Calculated properties

SrSn2Te3(110) (space group Pmc2_1) (film 4.0 angstroms in thickness) was studied in r2SCAN+rVV10, where its electron affinity χ equals 3.55 eV.
Within HISS+SOC, LaAgO(100) (space group P4/nmm) (film 6.0 angstroms in thickness) is found to have an electron affinity χ of 2.03 eV.
Within SCAN, a sheet of TiS3 is found to have an electron affinity χ of 5.03 eV.
Within r2SCAN meta-GGA, InGaAl3Sb5(010) (space group Imm2) (film 6.6 angstroms in thickness) is found to have an electron affinity χ of 4.72 eV.
Within r2SCAN meta-GGA, RbK5P2(11-20) (space group P3m1) (film 5.7 angstroms in thickness) is found to have an electron affinity χ of 1.65 eV.
Sr2HfTe4(010) (space group Pbam) (film 19.7 angstroms in thickness) was studied in DFT (PBEsol), where its electron affinity χ equals 3.84 eV.
Within DFT-LDA, Sn4GeTe5(11-20) (space group R-3m) (film 4.4 angstroms in thickness) is found to have an electron affinity χ of 4.11 eV.
MgCd2Hg2S5(100) (space group Imm2) (film 4.1 angstroms in thickness) was studied in HSEsol, where its electron affinity χ equals 3.84 eV.